AlGaZnS₄ in I4̄, No. 82; r2SCAN; mean on site force constant (Zn) 108 N/m; mean on site force constant (Ga) 191 N/m; mean on site force constant (Al) 207 N/m; mean on site force constant (S) 159 N/m
CeLiFr₂Br₆ in Fm3̄m, No. 225; r2SCAN+U; mean on site force constant (Fr) 16 N/m; mean on site force constant (Li) 14 N/m; mean on site force constant (Ce) 136 N/m; mean on site force constant (Br) 40 N/m
Cr₁₂Ga₂Zn₃S₂₄ in I4̄m2, No. 119; r2SCAN; mean on site force constant (Zn) 106 N/m; mean on site force constant (Ga) 164 N/m; mean on site force constant (Cr) 198 N/m; mean on site force constant (S) 158 N/m
MgNiGeO4 in Imma; r2SCAN+U; mean on site force constant (Mg) 196 N/m; mean on site force constant (Ni) 224 N/m; mean on site force constant (Ge) 528 N/m; mean on site force constant (O) 252 N/m